Calculated properties

At the LDA on PBEsol geometries level, a random distribution of Si on the Nb sublattice of NbSi2 [P6222] (17% of Nb sites, equivalent to 5.8 per 100 total lattice sites) (remark: many defects may have changed form on relaxing) shows a density of states at the Fermi level of 0.33 states/(eV atom).

According to transition-state theory on rev-vdW-DF2//r²SCAN+rVV10, the etch step (*O)3SiF + FNO(g) → (*O)2SiF2 + *ONO (FNO breaking the Si-O back bond) on SiO2(101) (α-cristobalite) with a surface hydroxyl density of 4.9 nm⁻² in the form of single silanols (in-plane supercell area: 1.63 nm2) (remark: r2SCAN+rVV10 missed its lab check on barriers; a lower path may exist) has a log10(rate/s⁻¹) per free site, from the gas at 1 Torr and 25 °C of -7.2, a log10(rate/s⁻¹) per free site, from the gas at 1 Torr and 250 °C of -3.8, a log10(rate/s⁻¹) per free site, from the gas at 1 Torr and 600 °C of -1.8, a log10 of the first-order rate constant in s⁻¹ for reaction of the adsorbed reactant at 25 °C of -3.3, a log10 of the first-order rate constant in s⁻¹ for reaction of the adsorbed reactant at 250 °C of 2.9 and a log10 of the first-order rate constant in s⁻¹ for reaction of the adsorbed reactant at 600 °C of 6.2.

At the r²SCAN+rVV10 level, HfO2 (polar orthorhombic, Pca2_1) with Al on 6.25% of cation sites and O-site vacancies of which 1.56% of O sites are compensating and 1.56% uncompensated (cell relaxed to zero stress, single Hf30Al2O62 SQS, all units switched together via the tetragonal structure) (remark: this method missed its lab check; the tetragonal structure is distorted; real films switch at far lower fields) shows a homogeneous-switching coercive field from the path's steepest slope, forward of 15.8 MV/cm and an Ec (intrinsic, max. path slope, backward) of 8.0 MV/cm.

According to HSE06 on r²SCAN+rVV10 geometries, polar orthorhombic (Pca21) HfO2 with Sr on 3.12% of the cation sites and compensating vacancies on 1.56% of the O sites ((001) film, in-plane biaxial strain +3%, a single quasi-random Hf31SrO63 configuration) (remark: not checked against measurements) has a theoretical band gap Eg (counting any defect levels) of 5.10 eV.

At the rev-vdW-DF2//r²SCAN+rVV10 level, the reaction Zr(PMe3)* + PMe3(g) → Zr(PMe3)2* at the added Zr atom (originally bonded to 6 F) on β-ZrF4(100) with one additional formula unit of ZrF4 (in-plane supercell area: 1.54 nm2) (remark: not checked against measurements; a state may be metastable) shows a reaction energy of ligand uptake of -1.08 eV.

At the r²SCAN-D4//ωB97X-D3(BJ) level, the gas-phase dissociative electron attachment e⁻ + GaMe2(OH) → GaMe(OH) + CH3⁻ (remark: not checked against measurements) shows a thermodynamic threshold (T = 0 K) of 3.04 eV.

At the harmonic transition-state theory on optB88-vdW//rev-vdW-DF2 level, the reaction Hf(CH3NCH2)(N(CH3)2)3* → Hf(N(CH3)2)3* + CH3NCH2* on Hf/N-terminated HfN(100) (remark: the same calculation in rev-vdW-DF2 missed its lab check on barriers; the program warned about an electronic state; no saddle, as the path falls straight to the products) shows a log10 of the forward rate constant in s⁻¹ at 200 °C of 0.0, a log10 of the forward rate constant in s⁻¹ at 300 °C of 2.3, a log10 of the forward rate constant in s⁻¹ at 400 °C of 3.9 and a log10 of the site-normalized backward rate constant in s⁻¹ at unit coverages, 300 °C of 5.4.

At the DFT-r2SCAN level, an O atom (bonded to 1 In, 1 Ga and 1 Zn; 3.39 Å from the defect) at interstitial H (charge -1; as a hydroxyl; nearest metals Ga at 2.2 Å, Ga at 2.5 Å, Ga at 2.7 Å, Zn at 2.8 Å and In at 3.0 Å) in InGaZnO4 in the amorphous phase (remark: not checked against measurements; a learned potential made the glass; metals trap two of the electrons, and in HSE06 such forms are almost never as stable as charge +1; includes a lasting rearrangement of the glass; without the cell's charged background, about 0.2 eV higher per unit of positive charge; with the core hole its sign may differ) shows an O 1s XPS binding energy shift (initial-state approximation) referenced to the mean of all O sites in the defect-free film of -0.90 eV and an initial-state O 1s core-level shift (CLS) from the same atom's binding energy in the pristine structure of -0.33 eV.

At the r²SCAN+rVV10 level, trichloro(propyl)silane adsorbed on bare TiN(100) (1.16 nm² cell) shows a Δμ per cell on adsorption (positive for positive end outward) of -0.39 e Å, an adsorbate-induced work function shift of 0.58 eV, a ZPE correction to E_ads of 0.02 eV and an adsorption entropy from harmonic vibrational frequencies at 250 °C and 1 bar of -205 J/(mol K).

According to DFT-PBEsol, a single Cu adatom at a B-type step on Cu(111) with 50% In in the edge row, at every other site (remark: the adatom is metastable, as it's lower once it enters or rearranges the surface; the added element's arrangement is assumed) has a step attachment energy at the ascending step edge, relative to the terrace (negative if bound to the step) of -0.636 eV.

At the DFT-r2SCAN level, an O atom (bonded to 2 In and 2 Zn; 3.97 Å from the defect) at an O vacancy (charge 0; the missing O was bonded to 1 Ga and 2 Zn; nearest metals Ga at 1.6 Å, Zn at 1.6 Å, Zn at 2.8 Å, Zn at 3.0 Å and Zn at 3.3 Å) in amorphous In-Ga-Zn oxide (In:Ga:Zn = 2:1:1) (remark: not checked against measurements; a learned potential made the glass; with the core hole its sign may differ) shows an O 1s XPS binding energy shift (initial-state approximation) referenced to the mean of all O sites in the defect-free film of -0.33 eV and an initial-state O 1s core-level shift (CLS) from the same atom's binding energy in the pristine structure of -0.35 eV.

At the HSE06-D3(BJ)//r²SCAN+rVV10 level, the etch reaction LaF3(s) + 2 NH3(g) → LaF3(NH3)2(g) of bulk LaF3 [P-3c1] (remark: only r2SCAN+rVV10 has a lab check's verdict) shows a ΔE_rxn per atom removed (overall reaction) of 2.64 eV.

According to HSE06 ΔSCF, an O atom (bonded to 1 Si at 1.62 Å and 1 Sn at 1.95 Å with an angle of 131°; 0.6 Å into the amorphous SiO2 from the interface) in a stack of amorphous SiO2 on rutile SnO2(101) (remark: atoms' shifts narrowly missed their lab check; one small model of the interface; includes this model's interface dipole) has a core-level O 1s binding-energy shift (relative to the mean line inside the rutile SnO2) of -0.24 eV.

According to DFT-PBEsol, the band of the rock of NH2 bonded to Si (the higher in wavenumber of 2 such; 4 modes per cell) at the reacting site after the step N-H* + MoF6 → N-MoF5* + HF on NH2/NH-terminated β-Si3N4(0001) (6.0 NH2 nm⁻², 6.0 NH nm⁻²) (slab model with a cell area of 1.5 nm²) (remark: not checked against measurements; the product may have lower forms; rough, from few k-points) has an IR band intensity per simulation cell (sum over both field directions parallel to the surface) of 190 km/mol.

At the DFT-r2SCAN level, an O atom (bonded to 1 In, 1 Ga and 1 Zn; to 2 In, 1 Ga and 1 Zn without the defect; 2.59 Å from the defect) at an O vacancy (charge +2; the missing O was bonded to 1 In, 2 Ga and 1 Zn; nearest metals Zn at 2.0 Å, In at 2.1 Å, Ga at 2.2 Å, Ga at 2.3 Å and In at 3.7 Å) in amorphous phase of In-Ga-Zn-O with 3:1:2 cation stoichiometry (remark: not checked against measurements; a learned potential made the glass; includes a lasting rearrangement of the glass; without the cell's charged background, about 0.2 eV higher per unit of positive charge; with the core hole its sign may differ) shows an O 1s XPS binding energy shift (initial-state approximation) referenced to the mean of all O sites in the defect-free film of 0.35 eV and an initial-state O 1s core-level shift (CLS) from the same atom's binding energy in the pristine structure of 0.14 eV.

According to r²SCAN ΔSCF on r²SCAN+rVV10 geometries, a Mo atom (bonded to 2 O and 2 Cl, and to Rh of the surface) of intact adsorbed MoO2Cl2 on bare Rh(111) slab (coverage = 1.01/nm2) (remark: not checked against measurements; at best metastable, as a reacted form is lower; less sure for a transition metal in a compound) has an EB(Mo 3d5/2) + Φ(adsorbate-free surface) − EB(Mo 3d5/2, Mo bonded to 2 O and 2 Cl in MoO2Cl2 gas) of -4.81 eV, an initial-state contribution to the Mo 3d5/2 core-level shift relative to Mo bonded to 2 O and 2 Cl in gas-phase MoO2Cl2, after adding the work function of the adsorbate-free surface of -0.87 eV and a final-state (screening) part of the Mo 3d5/2 shift (relative to Mo bonded to 2 O and 2 Cl in gaseous MoO2Cl2, after adding the adsorbate-free surface's work function) of -3.94 eV.